{"formula": "amorphous SiCN:H with a hydrogen content of 39 at.% (simulation cell Si36N22C28H54)", "case": "reaction Si-C + HBr → Si-Br + H-C of one molecule with one Si-C bond, at one 1.89 Å bond picked as typical, with the attacked Si bonded to 3 N and 1 C, and the leaving C to 2 H and 2 Si at angles of 107°, 110° and 115° to the bond, in the product", "xc": "r2SCAN+rVV10", "remark": "the glass is a bond-switching model; the molecule splits at another bond first", "distance of the departing carbon atom from the attacked silicon atom [Å]": 3.31, "internuclear distance r between the attacked silicon and the bromine of the attacking molecule [Å]": 2.34, "interatomic distance between the reacting molecule's Br and the migrating H [Å]": 2.63, "C(leaving)–H(transferred) distance [Å]": 1.08}
{"formula": "organosilicate glass (SiCOH) in porous form (methyl:Si = 2:3, cell formula Si27C18O45H54)", "case": "reaction Si-CH3 + HF → Si-F + CH4 of one molecule with one Si-CH3 bond, at one 1.84 Å bond picked for a low product, with the attacked Si bonded to 3 O and 1 C, and the leaving C to 3 H and 1 Si at angles of 109°, 111° and 113° to the bond, with the molecule beside it, before it reacts", "xc": "r2SCAN+rVV10", "remark": "the glass is a bond-switching model", "distance of the departing carbon atom from the attacked silicon atom [Å]": 1.84, "internuclear distance r between the attacked silicon and the fluorine of the attacking molecule [Å]": 3.37, "interatomic distance between the reacting molecule's F and the migrating H [Å]": 0.96, "C(leaving)–H(transferred) distance [Å]": 3.75}
{"formula": "amorphous SiC:H dielectric whose H atomic fraction is 42% (represented by Si40C44H60)", "case": "reaction Si-C + NH3 → Si-NH2 + H-C of one molecule with one Si-C bond, at one 1.88 Å bond picked as typical, with the attacked Si bonded to 4 C, and the leaving C to 2 H and 2 Si at angles of 107°, 108° and 111° to the bond, with the molecule beside it, before it reacts", "xc": "r2SCAN+rVV10", "remark": "the glass is a bond-switching model", "distance of the departing carbon atom from the attacked silicon atom [Å]": 1.88, "internuclear distance r between the attacked silicon and the nitrogen of the attacking molecule [Å]": 5.02, "interatomic distance between the reacting molecule's N and the migrating H [Å]": 1.02, "C(leaving)–H(transferred) distance [Å]": 3.09}